Computed values

We ran SevenNet-l3i5 (machine-learned potential) on Fe2Ni (Cmmm) and found that its relative energy vs. I4/mmm ordering is -46.01 meV atom⁻¹. When PtPd2 (Cmmm) is calculated with SevenNet-l3i5 (machine-learned potential), the relative energy vs. I4/mmm ordering is -3.337 meV atom⁻¹. We ran MACE-MPA-0 (machine-learned potential) on In3PSb2 (Fmm2) (remark: doubtful: the cell's symmetry or starting geometry may have kept it from a lower structure) and found that its relative energy vs. I4/mmm ordering is 0.001 meV atom⁻¹.